With HSE06, we obtain for BaIn<sub>4</sub>Sb<sub>2</sub> (space group #12) (+1.5% shear strain between [001] and [010]) a density of states within about 0.2 eV of the Fermi energy of 0.234 states/eV per atom.

Calculations on As<sub>7</sub>Ga<sub>5</sub>In<sub>3</sub>Sb (space group #6) (on the lattice of In3Ga5P7Sb) with r2SCAN (remark: doubtful) yield an absorption index k at 589 nm of 0.437.

Calculations on Ba<sub>2</sub>Li<sub>3</sub>Se<sub>2</sub>Te<sub>2</sub> (space group #139) with HSE06 (remark: doubtful: it includes the strain energy of another functional's geometry) yield an E<sub>f</sub> of -1.37 eV/atom.

Calculations on Fe<sub>5</sub>W (space group #189) with PBEsol (remark: doubtful) yield an atomic volume of 11.0 Å3/atom.

Calculations on Li8Se3SO16 (space group P2) with PBEsol yield a lowest ω<sub>opt</sub>(Γ) (< 0 if imaginary) of 37.26 cm⁻¹, an optical absorption threshold at 10 per micron of 4.689 eV, a reflectance R at λ = 589 nm of 8.089 %, a real refractive index (589 nm) of 1.795, an absorption index k at 589 nm of 0.000 and a real refractive index (193 nm) of 1.982.

With r2SCAN, we obtain for Br<sub>2</sub>Cl<sub>2</sub>CsLu (space group #160) an a-axis lattice constant of 5.079 Å, a unit-cell edge length c of 27.13 Å, a mass per unit volume of 4.426 g/cm^3, an average distance from each atom to its closest neighbor of 2.870 Å, a d<sub>min</sub>(Lu–first shell) of 2.563 Å and a longest Lu–neighbour distance in the first coordination sphere of 2.980 Å.

With r2SCAN+SOC, we obtain for In<sub>2</sub>N<sub>5</sub>Sc<sub>3</sub> (space group #71) a hole eff. mass (directional harmonic avg.) of 0.553 m0.

Calculations on CoMn<sub>2</sub>Ni<sub>2</sub>Pt (space group #99) with LDA yield an atomic volume of 11.3 Å3/atom.

With r2SCAN, we obtain for Na<sub>4</sub>O<sub>5</sub>Se (space group #79) an electron band mass of 0.56 m0.

With r2SCAN+rVV10, we obtain for BFeTa (space group #63) (at 8 GPa) a density of states within about 0.2 eV of the Fermi energy of 0.291 states/eV per atom, a spin polarization near the Fermi level of -6.77 % and a maximum atom-resolved spin moment of 2.418 μB.

With HSE06, we obtain for chalcopyrite CuGaSe<sub>2</sub> (space group #122) (-0.8% biaxial strain in the (110) plane) a theoretical direct band gap of 1.457 eV, a median optical transition energy of 5.943 eV, a strain energy of 1.116 meV/atom and a mean in-plane normal stress in the tension-positive convention of -1.121 GPa. Experiment gives unstrained CuGaSe2 (chalcopyrite, I-42d) a band gap of 1.7 eV.

Calculations on C14H8Hg2I4S6 (space group P-1) with HSE06+D3 yield a theoretical energy gap of 2.67 eV.

With PBEsol+SOC, we obtain for Co<sub>4</sub>NiSi<sub>5</sub> (space group #83) a density of states within about 0.2 eV of the Fermi energy of 0.586 states/eV per atom, a maximum atom-resolved spin moment of 0.138 μB and a maximum absolute site-resolved orbital moment m<sub>orb</sub> of 0.002 μB.

With PET-OMat-S (machine-learned potential), we obtain for NbO<sub>4</sub>V (space group #115) an atomic volume of 10.5 Å3/atom.

With PBEsol+DMFT, we obtain for Co<sub>4</sub>FeGa<sub>3</sub> (space group #166) (-2% biaxial strain in the (0001) plane) a maximum long-time d-shell magnetic moment in the paramagnetic phase of 2.516 μB and a max. instantaneous d moment of 2.733 μB.

With PBEsol, we obtain for Rb2MoWCl12 (space group R-3m) (+3% equibiaxial strain in (0001)) a theoretical energy gap of 0.00 eV.